Calculated properties

According to rev-vdW-DF2, the reaction BF* → B* + F* on Mo(321) has a breaking B-F bond distance at the TS of 1.92 Å, a magnitude of the imaginary vibrational wavenumber at the saddle point, slab kept rigid of 284 cm^-1, a net adsorbate charge at the transition state from Bader analysis of -1.11 e and a ZPE correction to the forward barrier of -0.03 eV.